Simulation summary

Formula	Case	Theory	Remark	Result
amorphous SiO2 with 4.1 OH per nm²	reaction O-H* + RuCp2 → O-Ru(C5H5)* + CpH (RuCp2 = bis(cyclopentadienyl)ruthenium) at a full inhibitor layer of bis(dimethylamino)dimethylsilane (bound by SiMe2(NMe2)2 + H* → SiC4H12N* + C2H7N; 2.1 per nm²), less one molecule per cell,, 1.45 nm² cell	ωB97M-V//r2SCAN+rVV10	not checked against measurements; one patch of a glass that a learned potential made; the reference layer relaxed to a lower form; the slab has a lower form	ΔE_TS (vs. separated reactants) 1.76 eV; activation barrier relative to the adsorbed state 2.57 eV; E_TS(inhibited) − E_TS(uninhibited), each at its best site 0.95 eV; energy of the adsorbed products relative to the separated reactants 0.89 eV; ΔE, separated reactants → separated products 2.05 eV
amorphous Si3N4 with 4.3 NH2 and 4.3 NH per nm²	reaction N-H* + Ru(EtCp)2 → N-Ru(EtCp)* + EtCpH (Ru(EtCp)2 = bis(ethylcyclopentadienyl)ruthenium) at a full inhibitor layer of HCOOH (bound by HCOOH + NH2* → CHO2* + NH3; 4.3 per nm²), 1.16 nm² cell	optB88-vdW//r2SCAN+rVV10	not checked against measurements; its edge-sharing tetrahedra may be unusually reactive; one patch of a glass that a learned potential made; the slab has a lower form	ΔE_TS (vs. separated reactants) 1.42 eV; activation barrier relative to the adsorbed state 2.73 eV; E_TS(inhibited) − E_TS(uninhibited), each at its best site 0.12 eV; energy of the adsorbed products relative to the separated reactants 0.41 eV; ΔE, separated reactants → separated products 1.87 eV
clean Ru(0001) surface	reaction HfCp(NMe2)3 → C11H22HfN3* + H* (by C-H scission; HfCp(NMe2)3 = (cyclopentadienyl)tris(dimethylamido)hafnium) at a full inhibitor layer of trimethylamine (bound by NMe3 → C3H8N* + ½ H2; 3.2 per nm²), less one molecule per cell,, 1.57 nm² supercell	rev-vdW-DF2//r2SCAN+rVV10	not checked against measurements	ΔE_TS (vs. separated reactants) -0.30 eV; activation barrier relative to the adsorbed state 0.58 eV; E_TS(inhibited) − E_TS(uninhibited), each at its best site 2.03 eV; energy of the adsorbed products relative to the separated reactants -0.88 eV